Simulation summary

- Mn2MoO5 (I41/amd, tetragonal): r2SCAN+U+rVV10 calculated electronic band gap 1.4 eV